Simulation summary

Task: estimate the HSE06 result for BBO (R3c, rhombohedral).
Answer: theoretical direct band gap 6.679 eV